Simulation summary

According to DFT (LDA), As substituting for S (site 3 of 3) in WNbS3Te (P3m1) (8.33% As) (remark: doubtful) has a D(E) averaged from about 0.4 eV below to about 0.4 eV above EF of 0.589 states/eV per atom.